Computed values

compound  symmetry  system  theory  result
BePdF4  I-4  temperature: 300  DFT (PBEsol)  κL in the highest-conductivity direction (BTE, PBEsol, 300 K) 9.49 W m⁻¹ K⁻¹; smallest eigenvalue of κ_lat (PBEsol, phonon BTE, T = 300 K) 2.33 W m⁻¹ K⁻¹; κL,max/κL,min at 300 K from the PBEsol phonon BTE 4.07; κl,avg (300 K, isotopically pure, BTE, PBEsol) 7.15 W m⁻¹ K⁻¹; PBEsol-BTE average phonon linewidth normalized by frequency at 300 K 2.0 %; relative contribution of phonon coherences to the lattice thermal conductivity at 300 K (BTE, PBEsol) 2 %
ullmannite-type IrSbSe  -  temperature: 300  DFT (PBEsol)  κL in the highest-conductivity direction (BTE, PBEsol, 300 K) 19.16 W m⁻¹ K⁻¹; smallest eigenvalue of κ_lat (PBEsol, phonon BTE, T = 300 K) 19.16 W m⁻¹ K⁻¹; κL,max/κL,min at 300 K from the PBEsol phonon BTE 1.00; κl,avg (300 K, isotopically pure, BTE, PBEsol) 19.51 W m⁻¹ K⁻¹; PBEsol-BTE average phonon linewidth normalized by frequency at 300 K 0.3 %; Λ50 (PBEsol phonon BTE, 300 K) 174.1 nm
ThNF  P4/nmm  temperature: 300  DFT (PBEsol)  κL in the highest-conductivity direction (BTE, PBEsol, 300 K) 9.10 W m⁻¹ K⁻¹; PBEsol lattice thermal conductivity along the least conductive direction at 300 K 3.43 W m⁻¹ K⁻¹; PBEsol lattice thermal conductivity anisotropy κ_max/κ_min at 300 K 2.6; κl,avg (300 K, isotopically pure, BTE, PBEsol) 7.22 W m⁻¹ K⁻¹; PBEsol-BTE average phonon linewidth normalized by frequency at 300 K 2.4 %; relative contribution of phonon coherences to the lattice thermal conductivity at 300 K (BTE, PBEsol) 4 %
NaIrS2  R-3m  temperature: 300  DFT (PBEsol)  κL in the highest-conductivity direction (BTE, PBEsol, 300 K) 14.80 W m⁻¹ K⁻¹; κl,avg (300 K, isotopically pure, BTE, PBEsol) 10.51 W m⁻¹ K⁻¹; relative contribution of four-phonon processes to the scattering of heat-carrying modes at 300 K, from the Boltzmann transport equation with the PBEsol functional 16 %; Λ50 (PBEsol phonon BTE, 300 K) 57.4 nm